First-principles data

HSE run on lithium adatom on free-standing single-layer 1T-HfS2 (remark: depends on the cell's size; not checked against measurements) finished: binding energy of the free neutral atom to the sheet (positive if bound) = 2.59 eV
rev-vdW-DF2 run on Ni adatom on free-standing monolayer GaTe (remark: the same atoms are lower as another defect; not checked against measurements) finished: binding energy of the free neutral atom to the sheet (positive if bound) = 3.27 eV
HSE run on Cl adatom at the S surface of suspended single-layer Janus 2H-WSSe (remark: not checked against measurements) finished: binding energy of the free neutral atom to the sheet (positive if bound) = 0.54 eV
HSE run on single Cl atom adsorbed on a free-standing 2H-WS2 monolayer at +4% biaxial strain (remark: not checked against measurements) finished: binding energy of the free neutral atom to the sheet (positive if bound) = 0.53 eV